Simulation summary

CHCC* dissociation to CCC* + H* on the CoAl(110) surface exposing both Al and Co
functional: harmonic transition-state theory on optB88-vdW//rev-vdW-DF2
remark: the same calculation in rev-vdW-DF2 missed its lab check on barriers; the program warned about an electronic state
log10 of the forward rate constant in s⁻¹ (200 °C): 6.4
log10 of the forward rate constant in s⁻¹ (300 °C): 7.6
log10 of the forward rate constant in s⁻¹ (400 °C): 8.5
log10 of the backward rate constant in s⁻¹ (300 °C, per site at unit coverages): 5.9

the reaction CO2* → CO* + O* on Mo/Si-terminated tetragonal MoSi2(110)
functional: harmonic transition-state theory on optB88-vdW//rev-vdW-DF2
remark: the same calculation in rev-vdW-DF2 missed its lab check on barriers
log10 of the forward rate constant in s⁻¹ (200 °C): 11.3
log10 of the forward rate constant in s⁻¹ (300 °C): 11.7
log10 of the forward rate constant in s⁻¹ (400 °C): 12.0
log10 of the backward rate constant in s⁻¹ (300 °C, per site at unit coverages): -2.1
log10 of the reaction probability per collision from the gas (300 °C): 0.0